Computed values

Within r2SCAN+rVV10, CaIn2Te4 (I4/m, No. 87) is found to have a closest In–Te contact distance of 2.82 Å and a closest Ca–Te contact distance of 3.16 Å.
Within r2SCAN+rVV10, Tl6MoBr12 (P-1, No. 2) is found to have a closest Mo–Br contact distance of 2.53 Å and a closest Tl–Br contact distance of 2.86 Å.
Na3FeIn2O6 (C2/m, No. 12) was studied in r2SCAN+U, where its closest Fe–O contact distance equals 2.08 Å, its closest In–O contact distance equals 2.19 Å and its closest Na–O contact distance equals 2.37 Å.
CaPd5Au2 (I4/mmm) was studied in r2SCAN, where its closest Ca–Pd contact distance equals 2.84 Å, its closest Pd–Au contact distance equals 2.84 Å and its NN Pd–Pd separation equals 2.84 Å.
Within r2SCAN, BiCmS3 (Pnma) is found to have a closest Bi–S contact distance of 2.64 Å and a shortest Cm–S bond length of 2.72 Å.
Within r2SCAN+U, Na4NiF6 (R-3c) is found to have a closest Ni–F contact distance of 1.99 Å and a closest Na–F contact distance of 2.27 Å.
Ag4Br2ClF2 (C2/m, No. 12) was studied in r2SCAN, where its closest Ag–F contact distance equals 2.33 Å, its closest Ag–Cl contact distance equals 2.67 Å and its closest Ag–Br contact distance equals 2.72 Å.
Within r2SCAN+rVV10, RbK2TaSe4 (I-42m, No. 121) is found to have a closest Ta–Se contact distance of 2.41 Å, a closest K–Se contact distance of 3.24 Å and a closest Rb–Se contact distance of 3.38 Å.
Within r2SCAN+rVV10, FrYCuS3 (Cmcm, No. 63) is found to have a closest Cu–S contact distance of 2.28 Å, a closest Y–S contact distance of 2.70 Å and a closest Fr–S contact distance of 3.63 Å.
Within r2SCAN+rVV10, Ni2SbTe (P-3m1) is found to have a NN Ni–Ni separation of 2.46 Å, a closest Ni–Sb contact distance of 2.49 Å and a closest Ni–Te contact distance of 2.54 Å.
Y2Co5Cu5 (Pmmm) was studied in r2SCAN, where its NN Co–Co separation equals 2.40 Å, its closest Co–Cu contact distance equals 2.47 Å and its closest Y–Cu contact distance equals 2.81 Å.
Within r2SCAN, La4CuAl (P2_1/m, No. 11) is found to have a closest La–Cu contact distance of 2.79 Å and a closest La–Al contact distance of 3.25 Å.
double perovskite Sr2LuBiO6 was studied in r2SCAN, where its closest Bi–O contact distance equals 2.10 Å, its closest Lu–O contact distance equals 2.19 Å and its closest Sr–O contact distance equals 2.52 Å.
Within r2SCAN+rVV10, Ba8As5Se (I-4, No. 82) is found to have a closest Ba–As contact distance of 3.28 Å and a closest Ba–Se contact distance of 3.31 Å.
CsHSO4 (P21/c) was studied in r2SCAN, where its closest H–O contact distance equals 1.01 Å, its closest S–O contact distance equals 1.45 Å and its closest Cs–O contact distance equals 3.11 Å.
SmAm4Se5 (R-3m) was studied in r2SCAN+rVV10, where its closest Sm–Se contact distance equals 2.95 Å and its closest Am–Se contact distance equals 2.98 Å.